{"compound": "AgCoNi₂", "space_group": "R3̄m", "method": "GGA-PBEsol", "remark": "without LO-TO splitting", "highest zone-center phonon [cm-1]": 288}
{"compound": "AgAlCsF₆", "space_group": "C2", "method": "HSE", "remark": "without LO-TO splitting", "highest zone-center phonon [cm-1]": 618}
{"compound": "V2SiMoC4", "space_group": "P3m1", "method": "GGA-PBEsol", "remark": "without LO-TO splitting", "highest zone-center phonon [cm-1]": 738}
{"compound": "SbSc₂Te", "space_group": "P4/mmm", "method": "PET-OMAD-S (machine-learned potential)", "remark": "without LO-TO splitting", "highest zone-center phonon [cm-1]": 230}
{"compound": "MgHgO2", "space_group": "P63/mmc", "method": "PET-OMAD-S (machine-learned potential)", "remark": "without LO-TO splitting", "highest zone-center phonon [cm-1]": 748}
{"compound": "GeSbScTe₄", "space_group": "R3m", "method": "rVV10", "remark": "without LO-TO splitting", "highest zone-center phonon [cm-1]": 223}
{"compound": "KCuS", "space_group": "Pnma", "method": "HSE", "remark": "without LO-TO splitting", "highest zone-center phonon [cm-1]": 412}
{"compound": "Al₂As₂GaSb", "space_group": "P3m1", "method": "HSE", "remark": "without LO-TO splitting", "highest zone-center phonon [cm-1]": 374}
{"compound": "AlB2-type B₂Zr", "space_group": "P6/mmm", "system": "uniaxial strain ∥ [11̄00]: -2.4%", "method": "r²SCAN", "remark": "without LO-TO splitting", "highest zone-center phonon [cm-1]": 845}
{"compound": "Ni₂P", "space_group": "Fm3̄m", "method": "r²SCAN", "remark": "without LO-TO splitting", "highest zone-center phonon [cm-1]": 365}
{"compound": "CuSi", "space_group": "Immm", "system": "at 7.5 GPa", "method": "r²SCAN", "remark": "without LO-TO splitting", "highest zone-center phonon [cm-1]": 466}
{"compound": "CuGe₄SSe₄", "space_group": "R3m", "method": "PET-OMat-S (machine-learned potential)", "remark": "without LO-TO splitting", "highest zone-center phonon [cm-1]": 320}
{"compound": "BaCoO₂", "space_group": "Cmcm", "method": "GGA-PBEsol", "remark": "without LO-TO splitting", "highest zone-center phonon [cm-1]": 602}
{"compound": "Hf4SnPbAs6", "space_group": "I-42m", "method": "r²SCAN", "remark": "without LO-TO splitting", "highest zone-center phonon [cm-1]": 232}
{"compound": "HgSiSr", "space_group": "P6₃/mmc", "system": "uniaxial strain ∥ [0001]: +2.4%", "method": "GGA-PBEsol", "remark": "doubtful: the k-mesh, or the interpolation on it, may be too coarse; without LO-TO splitting", "highest zone-center phonon [cm-1]": 268}
{"compound": "Al₂Co₃Ge₂", "space_group": "Immm", "system": "-1% (100) biaxial strain", "method": "CHGNet 0.3.0 (machine-learned potential)", "remark": "without LO-TO splitting", "highest zone-center phonon [cm-1]": 287}
{"compound": "Ag₂BrCl", "space_group": "Cmmm", "system": "same cell size and shape as Na₂BrCl", "method": "GGA-PBEsol", "remark": "without LO-TO splitting", "highest zone-center phonon [cm-1]": 153}
{"compound": "SrGeP2", "space_group": "I-42d", "method": "GGA-PBEsol", "remark": "without LO-TO splitting", "highest zone-center phonon [cm-1]": 389}
{"compound": "delta-HfN", "system": "applied [001]–[110] shear of +3.6%", "method": "GGA-PBEsol", "remark": "without LO-TO splitting", "highest zone-center phonon [cm-1]": 512}
{"compound": "CN₂RuTa₂", "space_group": "Pm", "method": "GGA-PBEsol", "remark": "without LO-TO splitting", "highest zone-center phonon [cm-1]": 716}
{"compound": "Ga₃N₂P", "space_group": "Cmc2₁", "method": "r²SCAN", "remark": "without LO-TO splitting", "highest zone-center phonon [cm-1]": 618}
{"compound": "Al₃As₂B₂P₃", "space_group": "R3m", "system": "+1.5% biaxial (0001) strain at constant perpendicular cell length", "method": "GGA-PBEsol", "remark": "without LO-TO splitting", "highest zone-center phonon [cm-1]": 726}
{"compound": "GeIrPtSi", "space_group": "Pmc2₁", "method": "MACE-MPA-0 (machine-learned potential)", "remark": "without LO-TO splitting", "highest zone-center phonon [cm-1]": 383}
{"compound": "CdCuOS", "space_group": "P4/nmm", "system": "+1.5% biaxial (100) strain at constant perpendicular cell length", "method": "r²SCAN", "remark": "without LO-TO splitting", "highest zone-center phonon [cm-1]": 585}
{"compound": "A15 AuTa₃", "system": "+0.5% (001) biaxial strain", "method": "MACE-MPA-0 (machine-learned potential)", "remark": "without LO-TO splitting", "highest zone-center phonon [cm-1]": 88}
{"compound": "Ag₂NiO₄Pt", "space_group": "P2/m", "method": "r²SCAN", "remark": "without LO-TO splitting", "highest zone-center phonon [cm-1]": 675}
{"compound": "Au₂S₃Te", "space_group": "Cc", "method": "GGA-PBEsol", "remark": "without LO-TO splitting", "highest zone-center phonon [cm-1]": 349}
{"compound": "BeHg₄Se₅", "space_group": "I4̄", "system": "-1% (001) biaxial strain", "method": "GGA-PBEsol", "remark": "without LO-TO splitting", "highest zone-center phonon [cm-1]": 454}
{"compound": "D019 Fe₃Ga", "method": "HISS", "remark": "doubtful; without LO-TO splitting", "highest zone-center phonon [cm-1]": 287}
{"compound": "Ga₂NP", "space_group": "Pmn2₁", "method": "r²SCAN", "remark": "without LO-TO splitting", "highest zone-center phonon [cm-1]": 580}
{"compound": "BaGa₃Pt", "space_group": "I4mm", "method": "SevenNet-l3i5 (machine-learned potential)", "remark": "without LO-TO splitting", "highest zone-center phonon [cm-1]": 155}
{"compound": "AgTlGeF6", "space_group": "P312", "system": "-4.5% biaxial strain in the (0001) plane", "method": "GGA-PBEsol", "remark": "without LO-TO splitting", "highest zone-center phonon [cm-1]": 572}